Relaxed structures from a DFT study of these cases:
- N on Si's site with added H near the interface of Si4O5N2 on Si(001)
- N on Si's site near the interface of Si4O5N2 on Si(001)

They can include metastable forms and reference structures, such as a clean host or a free molecule. Learned potentials proposed many of the starting structures, and made any amorphous part.

A periodic cell (H7N23O54Si153, charge +2), relaxed in r2SCAN:
237
Lattice="11.5491 0 0 0 11.5491 0 -0.5436 -0.5228 28.8671" pbc="T T T"
O 10.917 7.297 0.17
O 3.308 11.334 0.335
O 0.399 11.356 0.311
Si 10.304 11.423 0.494
Si 2.2 3.554 0.647
Si 9.301 3.848 0.57
O 5.15 6.024 0.597
Si 4.952 11.254 0.62
Si 4.574 7.536 0.654
Si 5.201 3.28 0.82
Si 9.47 7.449 1.002
Si 2.271 7.589 1.01
Si 1.849 11.355 1.125
Si 9.559 1.794 1.813
O 5.544 8.07 1.854
Si 5.469 5.233 2.035
Si 1.789 5.526 2.021
Si 9.55 9.584 1.956
Si 5.489 1.459 2.139
Si 1.834 1.833 2.239
Si 9.376 5.521 2.233
Si 5.531 9.665 2.286
Si 1.816 9.421 2.378
Si 7.584 1.727 3.263
Si 11.345 1.867 3.416
Si 7.386 5.61 3.417
Si 11.397 5.559 3.433
Si 7.615 9.658 3.386
Si 3.645 5.563 3.503
Si 11.332 9.46 3.51
Si 3.698 1.731 3.629
Si 3.685 9.571 3.738
Si 7.486 3.658 4.739
Si 7.487 7.617 4.701
Si 7.574 -0.059 4.816
Si 11.344 7.504 4.813
Si 11.352 11.453 4.783
Si 3.691 3.692 4.915
Si 11.361 3.709 4.877
Si 3.692 7.517 4.871
Si 3.634 11.454 5.047
Si 9.392 7.538 6.137
Si 1.66 -0.104 6.245
Si 9.465 -0.097 6.193
Si 1.739 3.691 6.239
Si 5.636 3.681 6.219
Si 9.39 3.71 6.187
Si 1.727 7.54 6.179
Si 5.633 7.564 6.184
Si 5.65 11.435 6.218
Si 1.7 9.485 7.52
Si 5.606 9.493 7.547
Si 9.41 9.488 7.508
Si 1.718 1.786 7.609
Si 5.612 1.774 7.592
Si 9.419 1.787 7.591
Si 1.738 5.642 7.577
Si 5.637 5.638 7.553
Si 9.38 5.653 7.565
Si 3.672 1.765 8.921
Si 11.356 1.81 8.944
Si 3.693 5.646 8.916
Si 11.341 5.624 8.914
Si 3.635 9.51 8.858
Si 7.512 9.503 8.929
Si 11.342 9.502 8.874
Si 7.498 1.745 8.975
Si 7.492 5.66 8.988
Si 3.659 7.621 10.244
Si 11.305 7.604 10.225
Si 3.653 -0.163 10.275
Si 11.305 -0.145 10.27
Si -0.17 3.708 10.307
Si 3.686 3.69 10.257
Si 7.518 3.686 10.275
Si 7.454 7.63 10.337
Si 7.45 -0.179 10.378
Si 1.732 -0.093 11.625
Si 9.436 3.647 11.614
Si 1.79 3.677 11.649
Si 5.599 3.682 11.617
Si 1.717 7.524 11.579
Si 9.43 7.618 11.622
Si 9.425 -0.125 11.684
Si 5.498 7.736 11.719
Si 5.478 -0.192 11.768
Si 9.488 5.62 12.823
Si 5.56 5.696 12.81
Si 1.437 9.482 12.785
Si 5.568 1.776 13.024
Si 1.767 5.62 12.969
Si 9.403 9.514 13.039
Si 1.76 1.77 13.074
Si 9.443 1.782 13.074
Si 5.471 9.561 13.383
Si 7.528 5.791 14.018
Si -0.21 5.444 14.235
Si 3.746 5.779 14.269
Si -0.165 1.722 14.443
Si 3.699 1.692 14.44
Si 7.481 1.743 14.402
Si -0.205 9.47 14.417
Si 7.565 9.666 14.539
N 4.265 9.494 14.803
Si 7.323 3.896 15.28
Si -0.212 7.389 15.48
Si 7.565 7.567 15.558
Si 4.143 7.867 15.568
Si 3.639 3.834 15.709
Si 3.898 11.105 15.699
Si -0.133 -0.201 15.83
Si -0.277 3.629 15.832
Si 7.673 0.003 16.081
H 2.734 7.742 16.34
Si 9.053 3.87 16.753
Si 5.614 4.492 16.8
Si 9.461 7.082 16.805
H 2.189 1.394 16.917
Si 1.897 -0.087 16.966
Si 1.732 4.317 17.045
Si 1.421 6.836 17.007
Si 5.846 6.863 16.961
Si 5.635 -0.093 17.321
N 9.299 5.429 17.425
Si 9.714 -0.043 17.49
O 8.288 2.759 17.753
O 5.421 10.064 18.228
O 6.029 3.954 18.322
O 1.334 7.825 18.276
N 5.644 1.328 18.394
N 9.783 7.633 18.422
O 10.245 1.133 18.522
O 2.011 3.664 18.514
O 6.35 6.99 18.504
O 9.508 10.224 18.459
Si 6.888 2.591 18.589
Si 9.72 6.003 18.968
Si 1.878 -0.116 19.348
O 11.171 5.458 19.444
Si 9.407 8.937 19.442
O 3.432 8.631 19.524
N 3.592 -0.144 19.594
Si 4.46 9.9 19.56
Si 1.832 8.348 19.741
Si 4.554 1.29 19.786
N 1.073 1.439 19.88
Si 7.172 7.058 19.916
Si 10.892 1.306 20.023
Si 1.945 2.995 20.009
N 7.824 8.66 20.032
O 7.402 2.307 20.083
N 8.509 5.911 20.136
N 1.219 9.958 20.089
N 3.5 2.492 20.552
O 1.4 7.059 20.701
O 7.567 -0.316 20.785
Si 0.465 5.668 20.833
O 10.401 9.01 20.77
O 5.426 9.666 20.828
O 10.624 -0.027 20.882
O 10.188 2.49 20.884
O 1.331 4.247 20.936
H 6.146 6.818 20.929
Si 7.033 9.735 21.09
Si 7.068 1.173 21.223
Si -0.083 10.184 21.206
N 5.387 1.135 21.33
Si 9.031 5.633 21.753
N 10.77 5.85 22.033
H 2.922 0.498 22.075
Si 3.901 1.588 22.073
O 8.644 4.137 22.215
Si 9.288 2.659 22.258
O 8.033 1.635 22.43
O 8.106 6.696 22.548
O 7.342 9.272 22.619
O 0.544 10.389 22.687
Si 7.244 7.814 23.334
O 5.655 7.434 23.368
O 3.97 2.035 23.636
O 10.21 2.437 23.552
Si 10.977 6.158 23.731
H 1.18 4.634 23.805
O 10.823 7.744 24.07
Si 1.023 10.898 24.186
H 7.08 4.371 24.344
N 0.874 5.453 24.316
O 3.239 8.097 24.337
O 2.535 -0.068 24.366
O 9.648 5.534 24.446
O 0.079 0.567 24.653
Si 4.717 7.514 24.689
Si 3.599 1.039 24.918
Si 10.5 1.675 24.948
N 7.851 7.745 24.93
N 0.889 9.488 25.134
N 7.117 4.95 25.172
Si 8.393 6.079 25.325
Si 10.916 8.757 25.346
O 4.932 0.275 25.425
O 4.608 6.028 25.37
O 9.8 9.92 25.426
Si 2.209 8.506 25.546
O 9.214 0.927 25.588
N 5.39 8.618 25.827
O 10.993 2.806 25.979
Si 1.359 5.552 25.975
Si 7.071 8.832 26.042
N 7.284 10.553 26.027
O 3.039 1.957 26.125
Si 5.738 5.146 26.167
O 1.815 7.081 26.214
Si 8.911 11.022 26.235
O 2.485 4.473 26.404
Si 5.947 -0.078 26.658
O 10.884 7.916 26.721
O 2.97 9.382 26.66
N 5.105 3.672 26.795
Si 3.411 3.287 27.012
N 0.016 5.261 27.023
N 8.878 6.148 26.95
Si 4.465 9.104 27.175
O 6.507 1.3 27.308
Si -0.391 3.623 27.355
O 6.296 6.035 27.419
Si 10.466 6.514 27.432
O 7.467 8.381 27.56
O 9.238 11.026 27.83
Si 6.089 2.755 27.924
Si 7.63 6.792 27.948
N 5.108 10.544 27.885
O 0.726 2.825 28.198
O 4.386 7.897 28.232
O 9.902 3.605 28.341
O 7.436 3.457 28.482
H 1.205 7.319 28.525
N 3.195 2.982 28.73

A periodic cell (H7N23O54Si153, charge +2), relaxed in r2SCAN:
237
Lattice="11.5491 0 0 0 11.5491 0 -0.5436 -0.5228 28.8671" pbc="T T T"
O 10.918 7.299 0.179
O 3.314 11.343 0.341
O 0.405 11.366 0.317
Si 10.31 11.422 0.51
Si 9.303 3.849 0.582
O 5.155 6.031 0.604
Si 4.957 11.261 0.63
Si 2.205 3.555 0.651
Si 4.58 7.543 0.664
Si 5.208 3.284 0.83
Si 9.472 7.455 1.014
Si 2.278 7.6 1.019
Si 1.855 11.365 1.133
Si 9.567 1.798 1.822
O 5.556 8.079 1.858
Si 5.477 5.24 2.043
Si 1.798 5.533 2.019
Si 9.558 9.589 1.968
Si 5.499 1.466 2.152
Si 1.842 1.842 2.249
Si 9.38 5.526 2.239
Si 5.542 9.673 2.293
Si 1.824 9.432 2.388
Si 7.598 1.741 3.28
Si 11.353 1.88 3.425
Si 7.394 5.622 3.426
Si 11.408 5.576 3.428
Si 7.625 9.671 3.396
Si 3.651 5.574 3.507
Si 11.342 9.473 3.521
Si 3.707 1.746 3.64
Si 3.695 9.586 3.745
Si 7.505 7.63 4.708
Si 11.365 -0.083 4.791
Si 7.594 -0.048 4.828
Si 7.514 3.679 4.753
Si 11.359 7.515 4.816
Si 3.706 3.71 4.927
Si 11.377 3.731 4.871
Si 3.704 7.53 4.873
Si 3.647 -0.081 5.058
Si 9.411 7.559 6.144
Si 5.667 -0.096 6.223
Si 9.485 -0.084 6.208
Si 1.745 3.714 6.24
Si 5.658 3.705 6.222
Si 9.426 3.746 6.202
Si 1.741 7.559 6.184
Si 5.647 7.583 6.183
Si 1.671 -0.088 6.255
Si 1.714 9.5 7.532
Si 5.624 9.508 7.548
Si 9.452 9.497 7.525
Si 1.724 1.812 7.608
Si 5.641 1.798 7.589
Si 9.466 1.819 7.585
Si 1.746 5.661 7.581
Si 5.661 5.662 7.557
Si 9.427 5.69 7.591
Si 3.687 1.802 8.895
Si 3.704 5.666 8.903
Si 3.655 9.531 8.86
Si 7.538 9.515 8.916
Si 11.373 9.513 8.912
Si -0.17 1.81 8.972
Si 7.545 1.792 8.951
Si -0.168 5.703 8.968
Si 7.52 5.692 8.992
Si 3.673 -0.114 10.243
Si 3.687 3.716 10.247
Si 3.667 7.626 10.235
Si -0.161 -0.144 10.32
Si 7.542 -0.137 10.318
Si -0.178 3.74 10.29
Si 7.522 3.718 10.28
Si -0.117 7.668 10.347
Si 7.509 7.655 10.347
Si 5.567 -0.122 11.627
Si 1.769 3.726 11.612
Si 5.593 3.724 11.623
Si 9.437 3.681 11.619
Si 9.479 7.653 11.649
Si 1.802 -0.127 11.666
Si 9.468 -0.138 11.688
Si 1.851 7.669 11.743
Si 5.512 7.731 11.671
Si 5.542 5.729 12.849
Si 9.488 5.651 12.846
Si 1.714 1.807 13
Si 5.552 1.779 12.995
Si 9.422 1.788 13.043
Si 1.753 5.638 12.963
Si 9.488 9.523 13.098
Si 2.137 9.625 13.173
Si 5.37 9.643 13.156
Si 7.518 5.806 14.039
N 3.781 9.903 14.094
Si -0.207 5.461 14.254
Si 3.693 5.589 14.285
Si -0.197 1.732 14.404
Si 7.46 1.731 14.38
Si 3.617 1.782 14.378
Si 0.008 9.45 14.409
Si 7.473 9.645 14.512
Si 7.315 3.882 15.257
Si 3.938 11.193 15.326
Si -0.117 7.382 15.536
Si 7.54 7.567 15.595
Si -0.247 -0.202 15.784
Si 11.238 3.61 15.806
Si 3.573 3.732 15.754
Si 7.644 -0.027 16.049
Si 3.734 7.02 16.149
H 2.74 10.682 16.433
Si 9.034 3.854 16.741
Si 5.581 4.384 16.786
Si 9.494 7.078 16.806
H 2.288 1.368 16.925
Si 1.585 6.807 17.031
Si 5.875 6.761 17.011
Si 1.605 0.053 17.116
Si 1.648 4.278 17.072
Si 5.608 -0.165 17.232
N 9.289 5.412 17.42
Si 9.656 -0.067 17.502
O 8.274 2.715 17.723
O 5.285 10.012 18.117
N 5.601 1.24 18.337
O 5.992 3.854 18.308
O 1.3 7.803 18.296
N 9.793 7.598 18.44
O 10.224 1.093 18.541
Si 6.872 2.503 18.544
O 1.929 3.574 18.523
O 9.486 10.188 18.463
O 6.335 6.858 18.557
Si 9.716 5.966 18.972
Si 9.391 8.896 19.447
Si 1.823 -0.143 19.458
O 11.153 5.4 19.467
O 3.395 8.588 19.547
Si 4.41 9.856 19.513
N 3.541 -0.187 19.563
Si 4.522 1.238 19.751
Si 1.793 8.303 19.756
N 1.028 1.403 19.954
O 7.386 2.214 20.033
Si 1.912 2.958 20.033
Si 7.171 6.995 19.953
N 7.8 8.611 20.013
Si 10.839 1.27 20.057
N 1.184 9.918 20.138
N 8.512 5.867 20.152
N 3.477 2.441 20.534
O 1.375 7.021 20.725
O 7.566 -0.366 20.777
O 10.361 8.974 20.795
O 5.415 9.65 20.751
O 10.572 -0.068 20.905
O 10.137 2.46 20.902
Si 0.445 5.629 20.85
O 1.325 4.215 20.961
H 6.149 6.781 20.974
Si 7.012 9.69 21.066
Si 7.048 1.117 21.202
Si -0.132 10.147 21.245
N 5.365 1.078 21.287
Si 9.025 5.602 21.775
H 2.917 0.446 22.064
Si 3.894 1.541 22.055
N 10.759 5.814 22.054
O 8.609 4.112 22.24
Si 9.242 2.631 22.28
O 7.98 1.61 22.42
O 8.101 6.68 22.552
O 7.298 9.237 22.598
O 0.503 10.381 22.715
Si 7.226 7.789 23.339
O 5.64 7.405 23.379
O 3.973 1.999 23.61
O 10.168 2.402 23.565
Si 10.972 6.143 23.748
H 1.194 4.636 23.816
O 10.82 7.732 24.077
Si 1.009 10.893 24.208
N 0.872 5.445 24.331
O 3.23 8.09 24.347
O 2.524 -0.075 24.366
H 7.079 4.359 24.361
O 9.639 5.524 24.457
O 0.075 0.568 24.677
Si 4.706 7.503 24.704
Si 3.597 1.027 24.915
N 7.843 7.738 24.931
Si 10.486 1.667 24.972
N 0.883 9.48 25.148
N 7.109 4.948 25.181
Si 8.388 6.073 25.339
O 4.929 0.265 25.424
O 4.598 6.021 25.39
Si 10.909 8.747 25.355
O 9.794 9.912 25.43
O 9.208 0.917 25.618
Si 2.205 8.501 25.56
N 5.383 8.615 25.83
O 10.979 2.812 25.983
Si 1.359 5.548 25.99
Si 7.064 8.826 26.045
N 7.279 10.547 26.03
O 3.043 1.96 26.111
Si 5.734 5.142 26.181
O 1.815 7.077 26.228
Si 8.906 11.007 26.253
O 2.486 4.468 26.413
Si 5.944 -0.081 26.662
O 10.88 7.91 26.729
O 2.967 9.383 26.667
N 5.106 3.666 26.802
Si 3.414 3.281 27.017
N 0.015 5.258 27.033
N 8.877 6.145 26.96
Si 4.463 9.105 27.183
O 6.504 1.298 27.307
Si -0.39 3.621 27.366
O 6.296 6.034 27.428
Si 10.464 6.51 27.444
O 7.465 8.378 27.561
O 9.236 11.002 27.845
Si 6.094 2.751 27.933
N 5.107 10.545 27.89
Si 7.63 6.793 27.96
O 0.734 2.82 28.196
O 4.389 7.896 28.236
O 9.91 3.605 28.357
O 7.445 3.45 28.48
H 1.212 7.331 28.534
N 3.201 2.974 28.733

A periodic cell (H7N23O54Si153), relaxed in r2SCAN:
237
Lattice="11.5491 0 0 0 11.5491 0 -0.5436 -0.5228 28.8671" pbc="T T T"
O 10.92 7.292 0.159
O 3.32 11.326 0.337
O 0.411 11.353 0.308
Si 10.316 11.416 0.51
Si 9.308 3.841 0.57
O 5.17 6.029 0.603
Si 4.963 11.258 0.634
Si 2.204 3.559 0.652
Si 4.59 7.54 0.662
Si 5.202 3.287 0.826
Si 9.48 7.449 1.007
Si 2.29 7.589 1.021
Si 1.861 11.354 1.131
Si 9.578 1.792 1.821
O 5.577 8.078 1.843
Si 5.487 5.236 2.047
Si 1.811 5.526 2.026
Si 9.571 9.578 1.971
Si 5.505 1.466 2.144
Si 1.854 1.832 2.239
Si 9.396 5.515 2.231
Si 5.556 9.668 2.296
Si 1.836 9.424 2.387
Si 7.606 1.727 3.281
Si 11.372 1.865 3.421
Si 7.413 5.601 3.433
Si 11.423 5.563 3.431
Si 7.638 9.653 3.405
Si 3.666 5.563 3.515
Si 11.358 9.457 3.525
Si 3.715 1.731 3.639
Si 3.708 9.57 3.747
Si 7.524 7.609 4.722
Si 7.609 -0.064 4.835
Si 7.531 3.653 4.766
Si 11.379 7.499 4.822
Si 11.386 11.453 4.792
Si 3.722 3.692 4.929
Si 11.407 3.712 4.869
Si 3.72 7.517 4.884
Si 3.663 11.453 5.059
Si 9.508 -0.102 6.211
Si 5.666 3.679 6.235
Si 9.463 3.71 6.196
Si 1.758 7.54 6.2
Si 9.439 7.534 6.155
Si 5.662 7.561 6.197
Si 5.679 11.431 6.233
Si 1.69 -0.107 6.265
Si 1.769 3.692 6.255
Si 1.738 9.483 7.549
Si 9.485 9.48 7.528
Si 1.752 1.786 7.628
Si 5.652 1.77 7.608
Si 9.507 1.793 7.598
Si 1.773 5.639 7.599
Si 5.674 5.636 7.571
Si 9.461 5.644 7.581
Si 5.643 9.488 7.565
Si 3.703 1.755 8.939
Si 7.575 1.777 8.943
Si 3.723 5.651 8.939
Si -0.15 9.492 8.935
Si 3.674 9.507 8.888
Si 7.574 9.497 8.912
Si -0.131 1.761 9.009
Si 7.559 5.646 8.97
Si -0.144 5.657 8.979
Si 3.714 -0.163 10.309
Si 7.581 -0.142 10.302
Si -0.154 3.698 10.317
Si 3.705 3.686 10.268
Si 7.533 3.691 10.289
Si -0.101 7.628 10.347
Si 3.71 7.615 10.283
Si 7.556 7.601 10.296
Si -0.094 11.357 10.39
Si 5.644 -0.172 11.643
Si 1.794 3.652 11.646
Si 5.605 3.703 11.649
Si 9.446 3.655 11.63
Si 9.493 7.628 11.636
Si 5.618 7.751 11.643
Si 9.491 -0.145 11.694
Si 1.849 7.601 11.759
Si 1.876 11.322 11.799
Si 9.483 5.632 12.842
Si 5.541 5.747 12.822
Si 5.566 1.741 12.997
Si 1.76 5.579 12.969
Si 1.751 1.75 13.072
Si 9.435 1.772 13.069
Si 9.454 9.507 13.081
Si 5.489 9.604 13.153
Si 1.993 9.443 13.337
Si 7.51 5.812 14.03
Si -0.217 5.446 14.25
Si 3.698 5.709 14.288
Si -0.191 1.713 14.444
Si 3.675 1.676 14.425
Si 7.456 1.743 14.392
Si -0.144 9.431 14.411
Si 7.509 9.65 14.462
N 2.967 9.372 15.154
Si 7.291 3.901 15.263
Si -0.166 7.365 15.539
Si 7.507 7.593 15.573
Si 3.592 3.774 15.719
H 2.115 9.376 15.74
Si 3.655 11.152 15.732
Si -0.217 -0.22 15.829
Si -0.295 3.617 15.829
Si 3.627 7.583 15.819
Si 7.595 -0.031 16.04
Si 9.022 3.867 16.728
Si 5.561 4.487 16.772
Si 9.442 7.089 16.777
Si 1.644 6.858 16.931
Si 5.729 6.882 16.915
Si 1.746 0.156 17.019
H 1.878 1.647 17.008
Si 1.684 4.348 17.045
Si 5.543 -0.141 17.272
N 9.245 5.429 17.409
Si 9.633 -0.04 17.484
O 8.246 2.746 17.727
O 1.346 7.832 18.232
O 5.341 10.054 18.234
O 5.984 3.939 18.3
N 5.574 1.303 18.352
N 9.747 7.628 18.418
O 10.185 1.12 18.542
Si 6.836 2.57 18.538
O 1.955 3.695 18.534
O 6.26 6.979 18.476
O 9.447 10.227 18.467
Si 9.67 5.998 18.943
Si 1.807 -0.078 19.354
Si 9.355 8.928 19.426
O 11.1 5.426 19.451
N 3.523 -0.14 19.61
O 3.383 8.636 19.588
Si 4.396 9.908 19.576
Si 1.772 8.354 19.697
Si 4.498 1.29 19.755
N 1.01 1.47 19.935
Si 7.103 7.05 19.869
Si 10.831 1.314 20.036
O 7.347 2.279 20.039
Si 1.892 3.019 20.013
N 7.765 8.65 20.012
N 8.452 5.913 20.118
N 1.147 9.971 20.052
N 3.454 2.499 20.544
O 1.322 7.079 20.68
O 7.534 -0.322 20.786
Si 0.412 5.679 20.812
O 10.334 9.018 20.773
O 5.382 9.684 20.836
O 10.575 -0.013 20.916
O 10.117 2.498 20.893
H 6.102 6.812 20.91
O 1.294 4.272 20.959
Si 6.991 9.729 21.073
Si 7.016 1.168 21.193
Si -0.135 10.184 21.186
N 5.337 1.13 21.303
Si 8.984 5.64 21.727
Si 3.859 1.59 22.049
N 10.722 5.856 22.025
H 2.87 0.51 22.076
O 8.59 4.152 22.222
Si 9.219 2.668 22.257
O 7.955 1.653 22.415
O 8.077 6.695 22.555
O 7.311 9.273 22.607
O 0.522 10.367 22.669
Si 7.22 7.82 23.325
O 5.632 7.435 23.372
O 3.951 2.029 23.62
O 10.13 2.437 23.562
H 1.231 4.713 23.737
Si 10.946 6.161 23.713
O 10.794 7.748 24.063
Si 1.001 10.893 24.158
H 7.066 4.387 24.337
N 0.85 5.462 24.301
O 3.224 8.103 24.339
O 2.51 -0.067 24.364
O 9.634 5.537 24.457
O 0.049 0.564 24.611
Si 4.702 7.521 24.694
Si 3.584 1.039 24.903
Si 10.478 1.673 24.94
N 7.83 7.753 24.925
N 0.873 9.489 25.125
N 7.102 4.959 25.17
Si 8.377 6.09 25.323
Si 10.901 8.756 25.338
O 4.915 0.27 25.417
O 4.595 6.037 25.38
O 9.786 9.919 25.432
Si 2.192 8.509 25.546
O 9.21 0.926 25.618
N 5.374 8.628 25.828
O 11.008 2.793 25.966
Si 1.345 5.55 25.957
Si 7.056 8.837 26.042
N 7.273 10.558 26.03
O 3.037 1.96 26.116
Si 5.729 5.153 26.171
O 1.805 7.079 26.207
Si 8.902 11.017 26.253
O 2.475 4.471 26.386
Si 5.931 -0.074 26.654
O 10.879 7.913 26.713
O 2.952 9.381 26.664
N 5.098 3.679 26.794
N 8.867 6.158 26.946
Si 3.405 3.29 27.008
N 0.004 5.257 27.004
Si 4.45 9.11 27.18
O 6.489 1.307 27.297
Si -0.391 3.616 27.344
O 6.293 6.041 27.42
Si 10.459 6.511 27.423
O 7.455 8.385 27.558
O 9.235 11.005 27.844
Si 6.082 2.76 27.929
N 5.1 10.548 27.884
Si 7.627 6.799 27.954
O 0.729 2.835 28.197
O 4.381 7.896 28.229
O 9.892 3.589 28.314
O 7.437 3.449 28.483
H 1.226 7.308 28.532
N 3.197 2.987 28.725

A periodic cell (H7N23O54Si153, charge +2), relaxed in r2SCAN:
237
Lattice="11.5491 0 0 0 11.5491 0 -0.5436 -0.5228 28.8671" pbc="T T T"
O 10.919 7.304 0.171
O 0.401 11.374 0.32
O 3.31 11.352 0.344
Si 10.304 11.432 0.5
Si 2.202 3.562 0.644
Si 9.302 3.855 0.57
O 5.153 6.037 0.603
Si 4.955 11.269 0.62
Si 4.579 7.55 0.658
Si 5.205 3.288 0.821
Si 9.472 7.461 1.002
Si 2.276 7.606 1.012
Si 1.85 11.374 1.131
Si 9.561 1.806 1.819
O 5.553 8.089 1.853
Si 5.474 5.244 2.04
Si 1.794 5.54 2.02
Si 9.552 9.595 1.961
Si 5.496 1.474 2.151
Si 9.379 5.533 2.23
Si 1.836 1.853 2.251
Si 5.537 9.681 2.293
Si 1.818 9.435 2.386
Si 7.593 1.748 3.278
Si 11.346 1.887 3.422
Si 7.394 5.627 3.421
Si 11.401 5.582 3.425
Si 7.621 9.679 3.393
Si 3.648 5.578 3.503
Si 11.334 9.484 3.515
Si 3.702 1.75 3.636
Si 3.687 9.593 3.743
Si 7.499 7.638 4.704
Si 11.357 -0.075 4.791
Si 7.587 -0.041 4.827
Si 7.506 3.685 4.751
Si 11.353 7.524 4.812
Si 3.696 3.716 4.926
Si 11.367 3.739 4.872
Si 3.698 7.534 4.87
Si 3.64 -0.075 5.058
Si 9.404 7.569 6.141
Si 5.659 -0.089 6.221
Si 9.475 -0.075 6.209
Si 1.736 3.721 6.239
Si 5.649 3.711 6.219
Si 9.415 3.75 6.201
Si 1.733 7.568 6.179
Si 5.64 7.59 6.179
Si 1.663 -0.08 6.255
Si 1.705 9.506 7.529
Si 5.613 9.516 7.546
Si 9.44 9.507 7.525
Si 1.712 1.82 7.608
Si 5.628 1.806 7.588
Si 9.452 1.824 7.59
Si 1.736 5.67 7.579
Si 5.647 5.67 7.554
Si 9.415 5.698 7.582
Si 3.676 1.815 8.895
Si 3.693 5.676 8.904
Si 3.644 9.538 8.857
Si 7.523 9.523 8.917
Si 11.363 9.518 8.909
Si 7.528 1.798 8.955
Si 11.367 1.817 8.973
Si 7.509 5.7 8.984
Si 11.366 5.7 8.959
Si 3.654 -0.104 10.237
Si 3.678 3.729 10.249
Si 3.649 7.638 10.237
Si -0.181 -0.139 10.319
Si 7.519 -0.132 10.326
Si -0.185 3.745 10.293
Si 7.515 3.732 10.275
Si -0.149 7.664 10.332
Si 7.488 7.661 10.343
Si 5.535 -0.074 11.636
Si 1.763 3.731 11.62
Si 9.43 3.681 11.619
Si 5.59 3.755 11.618
Si 9.454 7.651 11.645
Si 1.786 -0.085 11.661
Si 9.449 -0.135 11.689
Si 1.814 7.65 11.721
Si 5.492 7.751 11.677
Si 9.472 5.651 12.844
Si 5.522 5.751 12.862
Si 1.724 1.826 13.028
Si 5.558 1.828 12.995
Si 9.427 1.788 13.046
Si 1.745 5.639 12.976
Si 9.445 9.521 13.091
Si 1.972 9.623 13.118
Si 5.41 9.684 13.152
Si 7.506 5.808 14.045
N 3.721 9.868 14.189
Si -0.225 5.454 14.255
Si 3.683 5.605 14.311
Si -0.196 1.711 14.418
Si 7.467 1.729 14.376
Si 3.655 1.782 14.379
Si -0.076 9.46 14.422
Si 7.462 9.653 14.531
H 3.72 8.998 14.759
Si 7.313 3.877 15.256
Si -0.133 7.377 15.529
Si 3.728 -0.248 15.571
Si 7.518 7.566 15.604
Si 3.574 3.73 15.747
Si -0.193 -0.208 15.82
Si 11.233 3.6 15.806
Si 7.624 -0.017 16.058
Si 3.714 7.069 16.159
Si 9.031 3.854 16.743
Si 5.587 4.379 16.786
Si 9.482 7.081 16.803
Si 1.804 -0.003 16.965
H 2.048 1.484 16.969
Si 5.853 6.75 17.019
Si 1.578 6.797 17.018
Si 1.647 4.278 17.065
Si 5.57 -0.14 17.241
N 9.282 5.415 17.414
Si 9.67 -0.068 17.492
O 8.27 2.72 17.725
O 5.316 10.022 18.134
O 5.998 3.864 18.311
O 1.288 7.782 18.286
N 5.607 1.257 18.356
N 9.786 7.601 18.433
O 10.206 1.098 18.533
O 1.953 3.613 18.525
O 9.476 10.189 18.452
Si 6.873 2.511 18.557
O 6.33 6.859 18.559
Si 9.715 5.971 18.966
Si 1.842 -0.142 19.347
Si 9.393 8.904 19.442
O 11.151 5.403 19.458
O 3.397 8.593 19.526
Si 4.416 9.862 19.513
N 3.555 -0.18 19.577
Si 1.793 8.311 19.731
Si 4.527 1.244 19.763
N 1.04 1.403 19.899
Si 7.171 7.001 19.949
Si 10.858 1.276 20.032
O 7.395 2.229 20.045
Si 1.915 2.956 20.019
N 7.805 8.613 20.016
N 8.511 5.87 20.147
N 1.184 9.931 20.078
N 3.479 2.45 20.54
O 1.376 7.029 20.714
O 7.561 -0.361 20.777
Si 0.452 5.633 20.837
O 10.372 8.987 20.781
O 5.413 9.641 20.759
O 10.588 -0.054 20.896
O 10.159 2.467 20.888
O 1.321 4.213 20.954
H 6.156 6.786 20.978
Si 7.01 9.694 21.063
Si 7.053 1.124 21.207
Si -0.107 10.162 21.207
N 5.371 1.094 21.303
Si 9.029 5.601 21.765
N 10.763 5.818 22.046
H 2.916 0.459 22.073
Si 3.891 1.553 22.057
O 8.62 4.111 22.231
Si 9.26 2.631 22.261
O 8.002 1.607 22.417
O 8.108 6.673 22.558
O 7.304 9.239 22.597
O 0.535 10.376 22.684
Si 7.231 7.789 23.33
O 5.645 7.404 23.376
O 3.968 2.013 23.617
O 10.184 2.412 23.553
Si 10.974 6.145 23.735
H 1.224 4.665 23.79
O 10.814 7.733 24.07
Si 1.017 10.889 24.18
N 0.875 5.452 24.324
O 3.233 8.091 24.342
O 2.529 -0.077 24.368
H 7.081 4.361 24.357
O 9.648 5.523 24.459
O 0.075 0.558 24.653
Si 4.709 7.506 24.696
Si 3.596 1.032 24.909
N 7.844 7.74 24.926
Si 10.496 1.665 24.951
N 0.884 9.48 25.132
N 7.112 4.949 25.178
Si 8.391 6.076 25.329
Si 10.911 8.749 25.343
O 4.93 0.272 25.422
O 4.599 6.026 25.388
O 9.795 9.912 25.428
O 9.214 0.922 25.604
Si 2.205 8.503 25.55
N 5.385 8.619 25.825
O 10.992 2.802 25.975
Si 1.36 5.552 25.98
Si 7.067 8.83 26.037
N 7.281 10.552 26.026
O 3.042 1.957 26.116
Si 5.736 5.146 26.175
O 1.818 7.08 26.227
Si 8.909 11.014 26.241
O 2.485 4.471 26.409
Si 5.946 -0.076 26.654
O 10.884 7.913 26.721
O 2.965 9.385 26.662
N 5.105 3.671 26.798
Si 3.413 3.284 27.008
N 0.015 5.26 27.025
N 8.876 6.149 26.954
Si 4.461 9.109 27.173
O 6.506 1.3 27.308
Si -0.391 3.621 27.351
O 6.295 6.035 27.427
Si 10.465 6.513 27.433
O 7.463 8.383 27.556
O 9.237 11.016 27.837
Si 6.092 2.755 27.925
Si 7.629 6.798 27.949
N 5.105 10.55 27.885
O 0.728 2.825 28.196
O 4.388 7.905 28.233
O 9.904 3.602 28.34
O 7.438 3.458 28.481
H 1.208 7.34 28.529
N 3.198 2.982 28.73
